Q: What does r²SCAN+rVV10 give for a slab of Pca2_1 HfO2(111) in contact on both sides with the (111) surface of short-circuited platinum electrodes (6 cation planes thick, fcc Pt strained to fit the film, abrupt single-domain model, polarization counted from cubic fluorite, at the interface that the polarization points away from) (remark: not checked against measurements; an electrode reconstructed)?
A: The areal density of contacts from the film's O to the electrode's Pt is 8.9 per nm², the shortest length of contacts from the film's O to the electrode's Pt is 2.05 Å, the mean length of contacts from the film's O to the electrode's Pt is 2.17 Å, the areal density of contacts from the film's Hf to the electrode's Pt is 20.1 per nm², the shortest length of contacts from the film's Hf to the electrode's Pt is 2.97 Å and the mean length of contacts from the film's Hf to the electrode's Pt is 3.35 Å.

Q: What does r²SCAN+rVV10 give for a shorted capacitor of tetragonal (P4mm) BaTiO3 (001) between Pt(001) electrodes (17 cation planes thick, ending in TiO2, fcc Pt strained to fit the film, abrupt single-domain model, at the interface that the polarization points away from) (remark: not checked against measurements)?
A: The areal density of contacts from the film's O to the electrode's Pt is 12.7 per nm², the shortest length of contacts from the film's O to the electrode's Pt is 2.11 Å, the mean length of contacts from the film's O to the electrode's Pt is 2.11 Å, the areal density of contacts from the film's Ti to the electrode's Pt is 25.4 per nm², the shortest length of contacts from the film's Ti to the electrode's Pt is 2.91 Å and the mean length of contacts from the film's Ti to the electrode's Pt is 2.91 Å.

Task: estimate the r²SCAN+rVV10 result for a shorted capacitor of tetragonal (P4mm) PbTiO3 (001) between Pt(001) electrodes (17 cation planes thick, ending in PbO, fcc Pt strained to fit the film, abrupt single-domain model, with Ca in place of all the outermost cations at its top interface, polarized away from the top interface, at the interface that the polarization points away from) (remark: not checked against measurements).
Answer: areal density of contacts from the film's O to the electrode's Pt 6.6 per nm², shortest length of contacts from the film's O to the electrode's Pt 1.95 Å, mean length of contacts from the film's O to the electrode's Pt 1.95 Å, areal density of contacts from the film's Ca to the electrode's Pt 6.6 per nm², shortest length of contacts from the film's Ca to the electrode's Pt 2.94 Å and mean length of contacts from the film's Ca to the electrode's Pt 2.94 Å